| formula | symmetry | theory | result |
|---|---|---|---|
| Ag-Au-Zn compound Ag2Au4Zn | Cmmm | r2SCAN | interband ε2 at 3 eV 5.5; interband ε2 at 5 eV 4.2 |
| Y-Pd-In compound Y2PdIn | P4/mmm | r2SCAN | interband ε2 at 0.5 eV 47; interband ε2 at 0.75 eV 24; interband ε2 at 1 eV 14; interband ε2 at 1.25 eV 12; interband ε2 at 1.5 eV 13; interband ε2 at 2 eV 11 |
| platinum silver phosphide (Pt5AgP) | P4/mmm | r2SCAN | interband ε2 at 0.5 eV 90; interband ε2 at 0.75 eV 44; interband ε2 at 1 eV 32; interband ε2 at 1.25 eV 26; interband ε2 at 1.5 eV 30; interband ε2 at 2 eV 24 |
| Pd8SiAs2 | C2/m | r2SCAN | interband ε2 at 3 eV 11; interband ε2 at 5 eV 7.2 |
| La-Mg-Ga-Sn compound LaMg2GaSn | I4mm | r2SCAN | interband ε2 at 0.5 eV 65; interband ε2 at 0.75 eV 26; interband ε2 at 1 eV 19; interband ε2 at 1.25 eV 24; interband ε2 at 1.5 eV 22; interband ε2 at 2 eV 18 |
| BaAuSb | I41md | r2SCAN+rVV10 | interband ε2 at 3 eV 10; interband ε2 at 5 eV 7.8 |
| BaCa2IrO5 | Immm | r2SCAN | interband ε2 at 3 eV 0.79; interband ε2 at 5 eV 1.4 |
| rhodium tin phosphide (Rh2SnP) | Pmmn | r2SCAN | interband ε2 at 3 eV 11; interband ε2 at 5 eV 13 |
| TiIr | Amm2 | r2SCAN | interband ε2 at 0.5 eV 52; interband ε2 at 0.75 eV 45; interband ε2 at 1 eV 32; interband ε2 at 1.25 eV 27; interband ε2 at 1.5 eV 32; interband ε2 at 2 eV 25 |
| MgInAl2 | P4mm | r2SCAN | interband ε2 at 0.5 eV 89; interband ε2 at 0.75 eV 46; interband ε2 at 1 eV 44; interband ε2 at 1.25 eV 56; interband ε2 at 1.5 eV 51; interband ε2 at 2 eV 20 |
| Pt-Au compound PtAu5 | C2/m | r2SCAN | interband ε2 at 3 eV 8.7; interband ε2 at 5 eV 5.4 |
| strontium tin nitride (Sr2SnN) | Cmcm | r2SCAN+rVV10 | interband ε2 at 3 eV 8.6; interband ε2 at 5 eV 5.4 |
| Ti-Fe-Co compound Ti3FeCo2 | P4/mmm | r2SCAN | interband ε2 at 3 eV 26; interband ε2 at 5 eV 9.8 |
| Ni-Zn-Ga compound Ni4Zn3Ga | Pmma | r2SCAN | interband ε2 at 0.5 eV 41; interband ε2 at 0.75 eV 39; interband ε2 at 1 eV 23; interband ε2 at 1.25 eV 18; interband ε2 at 1.5 eV 17; interband ε2 at 2 eV 13 |
| Y-Pt-In compound Y3Pt4In4 | Immm | r2SCAN | interband ε2 at 3 eV 12; interband ε2 at 5 eV 7.0 |
| Nd-Co-Al compound NdCoAl4 | Pmma | r2SCAN | interband ε2 at 3 eV 19; interband ε2 at 5 eV 9.1 |
| ScZrGa4 | Imm2 | r2SCAN | interband ε2 at 3 eV 18; interband ε2 at 5 eV 13 |
| magnesium nickel antimonide (Mg4Ni5Sb4) | R3m | r2SCAN | interband ε2 at 3 eV 17; interband ε2 at 5 eV 9.4 |
| La-Cu-Au-Ga compound La2CuAu3Ga4 | P-4m2 | r2SCAN | interband ε2 at 0.5 eV 63; interband ε2 at 0.75 eV 37; interband ε2 at 1 eV 29; interband ε2 at 1.25 eV 23; interband ε2 at 1.5 eV 20; interband ε2 at 2 eV 17 |
| palladium germanide (Pd7Ge) | Fm-3m | r2SCAN | interband ε2 at 3 eV 15; interband ε2 at 5 eV 6.5 |
| BaPd2Bi | Pmmn | r2SCAN+rVV10 | interband ε2 at 0.5 eV 18; interband ε2 at 0.75 eV 12; interband ε2 at 1 eV 12; interband ε2 at 1.25 eV 12; interband ε2 at 1.5 eV 11; interband ε2 at 2 eV 12 |
| Co-Pt compound CoPt5 | P4/mmm | r2SCAN | interband ε2 at 0.5 eV 119; interband ε2 at 0.75 eV 76; interband ε2 at 1 eV 48; interband ε2 at 1.25 eV 39; interband ε2 at 1.5 eV 32; interband ε2 at 2 eV 24 |
| Hf-Pd-Ga compound HfPd6Ga | P4/mmm | r2SCAN | interband ε2 at 0.5 eV 16; interband ε2 at 0.75 eV 21; interband ε2 at 1 eV 24; interband ε2 at 1.25 eV 26; interband ε2 at 1.5 eV 30; interband ε2 at 2 eV 33 |
| Y4AuAsTe2 | P2/m | r2SCAN+rVV10 | interband ε2 at 3 eV 8.7; interband ε2 at 5 eV 8.9 |
| barium ruthenium silicide (BaRu4Si4) | P42/n | r2SCAN | interband ε2 at 3 eV 12; interband ε2 at 5 eV 9.4 |
| Ru-Rh-Pt compound RuRhPt2 | R3m | r2SCAN | interband ε2 at 3 eV 15; interband ε2 at 5 eV 4.5 |
| Sr-Mg-Cu compound SrMg2Cu9 | P63/mmc | r2SCAN | interband ε2 at 3 eV 7.1; interband ε2 at 5 eV 4.3 |
| yttrium zinc silicide (Y2Zn5Si) | Cmcm | r2SCAN | interband ε2 at 3 eV 16; interband ε2 at 5 eV 8.6 |
| Co-Ir-Al compound CoIrAl2 | P4/mmm | r2SCAN | interband ε2 at 0.5 eV 31; interband ε2 at 0.75 eV 32; interband ε2 at 1 eV 26; interband ε2 at 1.25 eV 16; interband ε2 at 1.5 eV 16; interband ε2 at 2 eV 19 |
| La-Au-Bi compound LaAu3Bi | Cmcm | r2SCAN | interband ε2 at 3 eV 9.6; interband ε2 at 5 eV 6.9 |
| strontium palladium copper phosphide (Sr2PdCuP2) | P-6m2 | r2SCAN | interband ε2 at 0.5 eV 8.8; interband ε2 at 0.75 eV 1.6; interband ε2 at 1 eV 13; interband ε2 at 1.25 eV 4.8; interband ε2 at 1.5 eV 6.2; interband ε2 at 2 eV 6.6 |
| Sc-Au-Zn compound Sc2AuZn3 | Fmmm | r2SCAN | interband ε2 at 0.5 eV 58; interband ε2 at 0.75 eV 41; interband ε2 at 1 eV 31; interband ε2 at 1.25 eV 20; interband ε2 at 1.5 eV 18; interband ε2 at 2 eV 13 |